Calculated properties

Compound & System & Method & Remark & Result \\
\hline
surface step CHCHCHCHCC* + O* → CHCCHCHCC* + OH* on the (110) face of molybdenum & - & rev-vdW-DF2 & a lower path, on which other bonds change too, may exist & breaking C-H bond distance at the TS 1.46 Å; forming H-O bond distance at the TS 1.28 Å; rigid-slab imaginary frequency at the first-order saddle point, given as a positive number 1461 cm^-1; net atomic Bader charges summed over the adsorbate in the transition state -3.16 e; ZPE(TS) − ZPE(reactant state) -0.11 eV \\
O-vacancy defect with NH added, near the a-Al₂O₃/a-InGa₃Zn₂O₈ heterointerface & depth in a-InGa₃Zn₂O₈ = 0.3 Å, relative to interface 1 & TASK & one site in one model; shallow levels aren't counted; the passivant doesn't stay bonded at the defect & preferred charge state for a Fermi level at the valence band top of amorphous InGa₃Zn₂O₈ 1 e; thermodynamically stable charge state for E_F at the a-InGa₃Zn₂O₈ CBM 0.00 e \\